Calculated properties

According to transition-state theory with Eckart tunneling on CCSD(T)//ωB97X-D3(BJ), the gas-phase protolysis MoO2BrI + HI → MoO2I2 + HBr (remark: the same calculation in ωB97M-V missed its lab check on rates; its basis overbinds saddles with such heavy atoms, so the barrier is probably too low) has a base-10 logarithm of the limiting high-pressure rate constant k_∞ in cm³ molecule⁻¹ s⁻¹ at 100 °C of -21.0, a base-10 logarithm of the limiting high-pressure rate constant k_∞ in cm³ molecule⁻¹ s⁻¹ at 200 °C of -19.4, a base-10 logarithm of the limiting high-pressure rate constant k_∞ in cm³ molecule⁻¹ s⁻¹ at 300 °C of -18.4 and a base-10 logarithm of the limiting high-pressure rate constant k_∞ in cm³ molecule⁻¹ s⁻¹ at 400 °C of -17.6.
At the ωB97M-V//ωB97X-D3(BJ) level, the gas-phase insertion SiCl(CH3)3 + SiHCl → CH3Si(CH3)2SiHCl2 shows an enthalpy change from reactants to products at 298 K of -161.3 kJ mol⁻¹, a reaction Gibbs energy Δ_rG at 100 °C and 1 bar of -100.8 kJ mol⁻¹, a reaction Gibbs energy Δ_rG at 200 °C and 1 bar of -83.6 kJ mol⁻¹, a reaction Gibbs energy Δ_rG at 300 °C and 1 bar of -66.5 kJ mol⁻¹ and a reaction Gibbs energy Δ_rG at 400 °C and 1 bar of -49.4 kJ mol⁻¹.
At the PBE0-D3(BJ) on r2SCAN+rVV10 geometries level, the reaction Se-Se + CH3OH → Se-OCH3 + H-Se of one molecule with one Se-Se bond in amorphous GeSe2 network (at one 2.38 Å bond picked for a low transition state, with the attacked Se bonded to 1 Ge and 1 Se, and the leaving Se to 1 Ge and 1 Se at an angle of 96° to the bond) (remark: not checked against measurements; a learned potential made the glass; counted from a lower form of the glass) shows a ΔE(free molecule + empty glass → pre-reaction complex) of -0.66 eV.
At the r2SCAN-D4//ωB97X-D3(BJ) level, the gas-phase ion-pair formation e⁻ + Hf(NMe2)3(NSi2H6) → Hf(NMe2)3⁺ + NSi2H6⁻ + e⁻ (remark: not checked against measurements) shows a 0 K thermochemical limit for the reaction of 7.27 eV.
At the hybrid DFT (HSE06) level, O vacancy close to the Si(110)/SiO2 interface (2-coordinated site (all Si) in amorphous SiO2, 2.4 Å away from interface 1) (remark: one site in one model) shows a net spin magnetic moment in charge state +1 of 1 μ_B, a shortest Si–Si internuclear distance across the vacancy with defect charge q = +1 of 3.96 Å and a largest atomic Hirshfeld spin population, on Si, charge state +1 of 0.68 μ_B.
At the r2SCAN+rVV10 level, the reaction Ge-S + NH3 → Ge-NH2 + H-S of one molecule with one Ge-S bond in amorphous GeS2 network (transition state for attack on a representative 2.23 Å Ge–S bond, attacked Ge coordinated by 4 S, leaving S by 2 Ge at 109° to that bond) (remark: a learned potential made the glass; a higher saddle may lie on the way) shows a Bader atomic charge Q of the attacked germanium centre of 1.58 e, a QTAIM charge of the leaving S atom of -0.40 e, a partial charge (Bader) on the molecule's N of -1.30 e and a q_Bader(transferred H) of 0.11 e.
According to optB88-vdW on rev-vdW-DF2 geometries, an ordered monolayer of the carboxylic acid C3H6O2 (R-COOH → RCOO* + H*, R = ethyl, H* on a surface anion) on clean GaN(10-10) surface (coverage 2.43 molecules nm⁻², 2 per surface cell) (remark: this kind of calculation missed its lab check; such changes were mostly too negative) has a coating-induced vacuum level shift without band bending of -1.37 eV.
At the r2SCAN on HSE06 geometries level, zirconium at the silicon position paired with hafnium at the silicon position (ZrSi–HfSi) in α-quartz O2Si [P3_221, trigonal] (charge +1, spin 1/2, about C1 symmetry, nucleus: Si with 4 O at 1.60 to 1.62 Å, 3.28 Å from the atom with the most spin) (remark: the isotropic part lacks core polarization) shows a Fermi-contact hyperfine coupling a for silicon-29 of 1.88 MHz and a ²⁹Si anisotropic HFCC A_aniso (A∥ = A_iso + 2A_aniso) of -0.42 MHz.
According to RPBE-D3//r2SCAN+rVV10, NH2 on F/H-terminated AlN(10-10) (one F atop every surface Al, one H atop every surface N) (non-dissociative adsorption, θ = 1.08 nm⁻²) (remark: not checked against measurements) has an adsorption energy E_ads (negative = exothermic) of -0.50 eV.
At the HSE06-D3(BJ)//r2SCAN+rVV10 level, the reaction O-H* + SiH3(NiPr2) → O-SiH3* + HNiPr2 (first ligand exchange) on hydroxylated rutile SnO2(110) with 4.7 on-top OH and 4.7 bridging OH per square nanometre (periodic surface cell, 1.29 nm²) (remark: r2SCAN+rVV10 missed its lab check on barriers; a higher saddle may lie on the way; a lower path may exist; other bonds change too; sensitive to the slab's thickness; the by-product is still bonded) shows a reverse reaction barrier relative to the adsorbed product state of 0.22 eV.
According to G0W0 from r2SCAN + r2SCAN+rVV10 relaxation energies, interstitial arsenic (As_{i}) in CdMg3Te4 [P-43m, cubic] (chemically ordered alloy) (remark: a lower state may be missing; spin-orbit coupling matters here, and is left out; a charge may not be stable; the host's gap may be too narrow; not converged with the cell's size; not checked against measurements) has a donor level (1+/0) above E_v of 1.78 eV and an acceptor level (0/1−) above E_v of 1.75 eV.
At the r2SCAN-D4//ωB97X-D3(BJ) level, the gas-phase abstraction Ru(cymene)(tmm) + F → Ru(cyclo[C(CH(CH3)2)CHCHC(CH2)CHCH])(tmm) + HF (cymene: p-cymene, tmm: trimethylenemethane) (remark: the same calculation in ωB97M-V missed its lab check on transition metals' reaction enthalpies) shows an enthalpy change from reactants to products at 298 K of -198.7 kJ mol⁻¹.
At the rev-vdW-DF2 level, the reaction Al(CH3CH(CH2)CH3)3* → Al(CH3CH(CH2)CH3)2* + CH3CH(CH2)CH3* on Al-terminated RuAl(100) precovered with 1.9 (EtCp) per nm² (cell cross-section 1.61 nm^2) (remark: counts from the reactant's rearranged layer; the top may be too high, as its layer is in a higher form than the reactant's; the search may have missed a lower arrangement of the layer) shows an Al–C distance in the transition state, breaking bond of 2.38 Å, a magnitude of the TS imaginary frequency with the slab atoms held fixed of 364 1/cm, a net QTAIM charge on the adsorbate in the transition state of -0.08 e and a ZPE(TS) − ZPE(reactant state) of -0.02 eV.
At the HSE06 on r2SCAN geometries level, an O atom (bonded to 2 Ga and 1 Zn; 2.68 Å from the defect) at an O vacancy (charge 0; the missing O was bonded to 1 In and 2 Ga; nearest metals Ga at 1.6 Å, Ga at 1.6 Å, In at 2.9 Å, Ga at 3.1 Å and Zn at 3.1 Å) in amorphous In-Ga-Zn oxide (In:Ga:Zn = 1:2:1) (remark: such values missed their lab check; a learned potential made the glass) shows a C_Q (e²qQ/h) of ¹⁷O of 3.84 MHz.
According to r2SCAN+rVV10, Y on Mo's site in free-standing monolayer 2H-MoSe2 (remark: such values missed their lab check) has a double acceptor level (1−/2−) below E_c of -0.01 eV.
At the RPBE + harmonic transition-state theory on rescaled rev-vdW-DF2 geometries and vibrations level, oxygen ingress at the (0001) face of ruthenium (weakest-bound of 9 O adatoms per supercell (15.7 atoms/nm²), from its preferred subsurface site in the top 2.15 Å to its preferred site 2.15 to 4.3 Å below the surface, others still adsorbed) (remark: not checked against measurements) shows a log₁₀ rate constant (s⁻¹) at 200 °C of -3.3, a log₁₀ rate constant (s⁻¹) at 300 °C of -0.4 and a log₁₀ rate constant (s⁻¹) at 400 °C of 1.6.
At the HISS level, H_i near the interfaces of the ZrO2/SiO2/Si(001) stack (0.4 Å on the ZrO2 side of interface 2, the first interface of SiO2 with ZrO2, bonds to 1 O (q = +1), to 2 Zr (q = -1)) (remark: one site in one model; shallow levels aren't counted; includes a wider rearrangement of the stack; its depth differs with its charge) shows a most stable defect charge state with the Fermi energy at the top of the silicon valence band of 1 e and a q at E_F = E_CBM of Si of -1 e.
At the DFT (r2SCAN) level, an La atom occupying an Zr site in amorphous Cu50Zr50 (mean of the per-site values) (remark: not checked against measurements; a learned potential made the glass; only 1 site gave a value) shows an E_sub with μ_La and μ_Zr set to the bulk elements of 0.89 eV.
According to PBEsol ΔSCF on r2SCAN+rVV10 geometries, a surface O atom (bonded to 2 La, and to Ta of the adsorbate; 0.1 Å below the adsorbate-free surface's top heavy atom) beside the adsorbed product of the step O-H* + Ta(NtBu)(NEt2)3 → O-Ta(NtBu)(NEt2)2* + HNEt2 on hydroxylated (0001) slab of hexagonal La2O3 (OH coverage: 10.0 nm⁻²) (adsorbed at a surface density of 0.83 × 10¹⁴ per cm²) (remark: its lab check passed, but had no case like this; one of several forms of this termination; the surface is metastable, as it has a lower form; the product may have lower forms; a little less sure, as it converged slowly) has an O 1s core ionization energy (relative to the vacuum level of the surface with no adsorbate, calibrated using one experimental peak) of 532.93 eV.
At the harmonic transition-state theory on r2SCAN+rVV10//rev-vdW-DF2 level, the reaction Rh(acac)(CO)2* + H* → Rh(CO)2* + Hacac* on Rh(211) precovered with 11.2 H per nm² (1.78 nm² cell, Hacac: acetylacetone (enol), acac: acetylacetonate) (remark: the same calculation in rev-vdW-DF2 missed its lab check on clean surfaces' barriers; the barrier may be too low, as DFT didn't follow the whole path; DFT didn't follow the whole path; the slab's lower magnetic state isn't used; may be too fast, as any rise to the separated fragments isn't counted) shows a log₁₀(k_1/s⁻¹), forward step, per site with θ = 1 for each adsorbed reactant, T = 200 °C of 7.8, a log₁₀(k_1/s⁻¹), forward step, per site with θ = 1 for each adsorbed reactant, T = 300 °C of 8.8 and a log₁₀(k_1/s⁻¹), forward step, per site with θ = 1 for each adsorbed reactant, T = 400 °C of 9.5.
According to TASK, interstitial H near the Si(001)/Al2O3 interface (0.5 Å into the amorphous Al2O3 from interface 1, the upper (001) face of Si against Al2O3, bonded to 1 O at charge +1, bonded to 1 Al at charge -1) (remark: one site in one model; a metastable level in HSE06; its rebonding leaves an atom further out short of a bond; its depth differs with its charge; the same calculation in HSE06 missed its lab check) has an E(+1/0) − E_V, with E_V of Si of 0.56 eV.
According to one-shot HSE06 on r2SCAN+rVV10 orbitals and geometries, a (010)-cut slab of θ-Al2O3 (C2/m) with 9 cationic layers and vacuum on both sides (hkl relative to a 11.8 Å × 2.9 Å × 5.6 Å cell, unpassivated) (remark: this method missed its lab check; the k-mesh can miss a band edge) has an ionization energy from the bulk VBM averaged over both surfaces of 9.35 eV.
At the DFT-PBEsol level, the band of the C-C stretch of CH3 bonded to C (mixed with the wag of CH2 bonded to C and Si; one mode per cell) at the reacting site after the step N-H* + Si(nPr)(OMe)3 → N-Si(nPr)(OMe)2* + MeOH on NH2/NH-terminated β-Si3N4(0001) (6.0 NH2 nm⁻², 6.0 NH nm⁻²) (supercell cross-section 1.5 nm²) (remark: not checked against measurements; the product may have lower forms; rough, from few k-points) shows a sum of the two in-plane components of the infrared intensity per cell of 13 km/mol.
At the DFT (r2SCAN) level, an O atom (bonded to 3 In and 1 Zn; 2.77 Å from the defect) at an O vacancy holding one H (charge -1; as H on metal; the missing O was bonded to 3 In and 1 Zn; nearest metals In at 1.6 Å, In at 2.0 Å, Zn at 2.1 Å, In at 2.7 Å and In at 3.4 Å) in amorphous indium gallium zinc oxide with an atomic ratio of In:Ga:Zn = 5:1:3 (remark: such values missed their lab check; a learned potential made the glass; it may ionize in a larger cell; metals trap two of the electrons, and in HSE06 such forms are almost never as stable as charge +1; the sign means little, as η is near 1) shows a C_Q (e²qQ/h) of ¹⁷O of 2.61 MHz and a η (EFG) of 0.97.
At the ωB97M-V/C-PCM//B3LYP-D4 level, the aqueous cleavage of the Al-N bond of Al(OH)2(H2O)-NHAl(OH)2(H2O) (a cluster model of AlN) by H2O2 (keeping its O-O bond) (3 further explicit waters, etchant at 1 mol/L, a path on which the metal first binds the new group) (remark: this method missed its lab check; the metal has fewer neighbors than in many solids, so may react far more easily than its film; the metal may hold too few waters; ωB97M-V's barriers on metals are below measured ones; forms with a further bridge, which can be much lower, were left out) shows an activation free energy at 25 °C (largest rise from the reactants or any earlier minimum) of 63.0 kJ mol⁻¹ and a base-10 logarithm of the per-bond Eyring rate in s⁻¹ at 25 °C and an etchant concentration of 1 mol L⁻¹ of 1.8.
At the rev-vdW-DF2 level, the band of the antisymmetric Cu-O stretch of O bonded to three Cu and Hf (one mode per cell) at the reacting site after the step HfCl4 → HfCl3* + Cl* on bare Cu2O(111) (supercell cross-section 1.2 nm²) (remark: another termination may be more stable; the product may have lower forms) shows a ⟨d⟩ of the stretching bonds of 1.862 Å.
According to DFT (r2SCAN), interstitial Au in rhombohedral YOF [R-3m] has a distance between Au and its nearest neighbor O in the +4 charge state of 2.05 Å, a distance between Au and its nearest neighbor O in the +3 charge state of 2.05 Å and a distance between Au and its nearest neighbor O in the +1 charge state of 2.07 Å.
According to transition-state theory on PBEsol with r2SCAN+rVV10's prefactor, a single W adatom at a close-packed step of Pt(100) (remark: the same calculation in r2SCAN+rVV10 missed its lab check on barriers; the adatom is metastable, as it's lower once it enters or rearranges the surface) has a step-down hop rate per path at 25 °C of 5.4e-28 s⁻¹, a step-down hop rate per path at 100 °C of 5.4e-20 s⁻¹, a step-down hop rate per path at 250 °C of 7.1e-11 s⁻¹ and a step-down hop rate per path at 400 °C of 8.1e-06 s⁻¹.
At the HSE06-D3(BJ) on r2SCAN+rVV10 geometries level, AbBcA BaCcB-stacked bilayer In2S3 (α-In2Se3 structure) with the tetrahedral sides facing outward (biaxial strain ε = -4%, site order: bottom to top, uppercase = anion) (remark: not checked against measurements; a layer's own planes slip at some shifts, so it may keep its form only by symmetry) shows an electrostatic potential of the top vacuum region relative to the bottom one of 0.5 mV.
According to transition-state theory on rev-vdW-DF2//r2SCAN+rVV10, the reaction F* + H* → HF(g) (recombinative desorption) at facing atoms of two dimer rows (Ge-F and Sn-H) on Ge(001)-(2×1) with all other surface sites capped by H (periodic surface cell, 2.56 nm²) (remark: r2SCAN+rVV10 missed its lab check on barriers; a state with two lone dangling bonds may have a lower, spin-polarized form) has a lg(k/s⁻¹) at 300 °C of 0.7, a lg(k/s⁻¹) at 400 °C of 2.6 and a lg(k/s⁻¹) at 500 °C of 4.0.
According to PBEsol on r2SCAN geometries, Ge on Zr's site in amorphous Ni50Zr50 (mean over sites) (remark: not checked against measurements; a learned potential made the glass; only 2 sites gave a value) has an E_sub with μ_Ge and μ_Zr set to the bulk elements of -0.73 eV.
At the HSE06 on r2SCAN geometries level, an O atom (bonded to 1 In and 2 Ga; 3.01 Å from the defect) at interstitial H (charge -1; as a hydroxyl; nearest metals Ga at 2.1 Å, Ga at 2.3 Å, In at 2.4 Å, Zn at 2.7 Å and Zn at 3.2 Å) in amorphous indium gallium zinc oxide with an atomic ratio of In:Ga:Zn = 2:3:1 (remark: such values missed their lab check; a learned potential made the glass; the structure isn't a minimum in HSE06; metals trap two of the electrons, and in HSE06 such forms are almost never as stable as charge +1) shows a C_Q (e²qQ/h) of ¹⁷O of 6.17 MHz.